DFT results

[r2SCAN on HSE06 geometries] GaAs, Ga-site vacancy, charge -1, spin 1, about C3v symmetry, nucleus: As with 3 Ga at 2.43 Å, 3.63 Å from the atom with the most spin (remark: probably depends on the cell's size; rough, as it's sensitive to the k-mesh; the isotropic part lacks core polarization; in a test radical the isotropic part was over 25% off the all-electron value): isotropic ⁷⁵As hyperfine coupling a = 3.15 MHz, axial ⁷⁵As hyperfine coupling b (A∥ = a + 2b) = -1.72 MHz
[DD-PBE0 on HSE06 geometries] α-quartz SiO2 in P3221, As on Si's site next to P on Si's site, charge -1, spin 1/2, about C1 symmetry, nucleus: As with 3 O at 1.82 to 2.07 Å, part of the defect and with the most spin (remark: this charge is never the stable one; the isotropic part lacks core polarization): isotropic ⁷⁵As hyperfine coupling a = -30.3 MHz, axial ⁷⁵As hyperfine coupling b (A∥ = a + 2b) = 312 MHz
[r2SCAN on HSE06 geometries] alpha-Al2O3 in R-3c, As on Al's site, charge -1, spin 1/2, about C3 symmetry, nucleus: As with 3 O at 1.98 Å, part of the defect and with the most spin (remark: the isotropic part lacks core polarization; in a test radical the isotropic part was over 25% off the all-electron value): isotropic ⁷⁵As hyperfine coupling a = -374 MHz, axial ⁷⁵As hyperfine coupling b (A∥ = a + 2b) = 333 MHz
[DD-PBE0 on HSE06 geometries] GaN, As atom occupying a N lattice site, charge +1, spin 1/2, about C1 symmetry, nucleus: As with 4 Ga at 2.28 to 2.36 Å, part of the defect and with the most spin (remark: the isotropic part lacks core polarization): isotropic ⁷⁵As hyperfine coupling a = -41.2 MHz, axial ⁷⁵As hyperfine coupling b (A∥ = a + 2b) = 159 MHz
[HSE06] 4H-SiC in P63mc, As on Si's site next to a vacancy of C, 4H polytype, charge 0, spin 1/2, on the hexagonal site of Si and the quasi-cubic site of C, about Cs symmetry, nucleus: As with 3 C at 1.97 to 2.01 Å, part of the defect, 3.07 Å from the atom with the most spin (remark: the isotropic part lacks core polarization; in a test radical the isotropic part was over 25% off the all-electron value): isotropic ⁷⁵As hyperfine coupling a = 23.9 MHz, axial ⁷⁵As hyperfine coupling b (A∥ = a + 2b) = -7.58 MHz
[PBEsol on HSE06 geometries] monoclinic HfO2 in P21/c, As on O's site, charge 0, spin 1/2, on the O site with 3 Hf at a mean 2.08 Å, about C1 symmetry, nucleus: As with 4 Hf at 2.46 to 2.79 Å and 3 O at 2.59 to 2.79 Å, part of the defect and with the most spin (remark: this charge is never the stable one; the isotropic part lacks core polarization; in a test radical the isotropic part was over 25% off the all-electron value): isotropic ⁷⁵As hyperfine coupling a = 28.6 MHz, axial ⁷⁵As hyperfine coupling b (A∥ = a + 2b) = 207 MHz
[PBEsol on HSE06 geometries] C in Fd-3m, substitutional As adjacent to a single vacancy, charge 0, spin 1/2, about C2h symmetry, nucleus: As with 6 C at 1.99 to 2.02 Å, part of the defect, 2.01 Å from the atom with the most spin (remark: the isotropic part lacks core polarization; in a test radical the isotropic part was over 25% off the all-electron value): isotropic ⁷⁵As hyperfine coupling a = -87.1 MHz, axial ⁷⁵As hyperfine coupling b (A∥ = a + 2b) = 2.50 MHz
[DD-PBE0 on HSE06 geometries] wurtzite AlN in P63mc, As on N's site, charge +3, spin 1/2, about C1 symmetry, nucleus: As with 1 N at 1.97 Å and 4 Al at 2.28 to 2.53 Å, part of the defect and with the most spin (remark: the isotropic part lacks core polarization): isotropic ⁷⁵As hyperfine coupling a = -76.2 MHz, axial ⁷⁵As hyperfine coupling b (A∥ = a + 2b) = 212 MHz
[PBEsol on HSE06 geometries] beta-Si3N4, As atom occupying a N lattice site, charge +1, spin 1/2, on the N site with 3 Si at a mean 1.73 Å, about C3h symmetry, nucleus: As with 3 Si at 2.18 Å, part of the defect and with the most spin (remark: this charge is never the stable one; the isotropic part lacks core polarization; in a test radical the isotropic part was over 25% off the all-electron value): isotropic ⁷⁵As hyperfine coupling a = 81.3 MHz, axial ⁷⁵As hyperfine coupling b (A∥ = a + 2b) = 232 MHz
[DD-PBE0 on HSE06 geometries] diamond cubic Si in Fd-3m, As on Si's site next to interstitial C, charge 0, spin 1/2, about Cs symmetry, nucleus: As with 1 C at 1.90 Å and 2 Si at 2.34 Å, part of the defect, 1.9 Å from the atom with the most spin (remark: sensitive to the k-mesh; the isotropic part lacks core polarization): isotropic ⁷⁵As hyperfine coupling a = -15.5 MHz, axial ⁷⁵As hyperfine coupling b (A∥ = a + 2b) = -4.35 MHz
[DD-PBE0 on HSE06 geometries] ZnO, As atom occupying an O lattice site, charge 0, spin 1/2, about Cs symmetry, nucleus: As with 4 Zn at 2.33 to 2.35 Å, part of the defect and with the most spin (remark: the isotropic part lacks core polarization): isotropic ⁷⁵As hyperfine coupling a = -80.9 MHz, axial ⁷⁵As hyperfine coupling b (A∥ = a + 2b) = 207 MHz